DFT results

| formula | case | method | remark | work function Φ [eV] |
|---|---|---|---|---|
| ZrTe2 | sheet | DFT-PBE | - | 4.87 |
| FeCoSeTe | sheet | DFT-PBE | doubtful | 3.80 |
| MoReSe4 | sheet, on the lattice of MoReS4 | DFT-PBEsol | - | 4.26 |
| NbWS2Te2 | sheet | DFT-r2SCAN | doubtful | 4.92 |
| C | sheet, +4% uniaxial strain in its plane, at right angles to a shortest lattice vector, other dimensions held | AM05 | doubtful | 4.39 |
| CrNb2S6 | sheet | DFT-PBE | - | 5.73 |
| tungsten disulfide | sheet | DFT-PBE | doubtful | 5.64 |
| ZrSnSe4 | sheet | DFT-PBEsol | - | 5.84 |
| TaMoSeTe3 | sheet | WC | doubtful | 5.04 |
| H2MnO2 | sheet, -1% biaxial strain in its plane | PBE+D2 | - | 1.93 |
| TaSnSe4 | sheet, -1.5% uniaxial strain along a shortest lattice vector | DFT-PBEsol | - | 5.27 |
| HfSnS2Se2 | sheet, +2% uniaxial strain in its plane, at right angles to a shortest lattice vector, other dimensions held | RPBE | doubtful | 6.00 |
| Ti4SSe7 | sheet | DFT-r2SCAN | - | 5.45 |
| NbMoSe4 | sheet, +1.6% biaxial strain in its plane | DFT-PBE | - | 5.52 |
| NbWTe4 | sheet | PW91 | - | 4.93 |
| TaMoSe4 | sheet | DFT-PBE | - | 5.42 |